r²SCAN predicts that V4Mn3Os [#47] has a net magnetic moment μ of 0.08 μB per atom.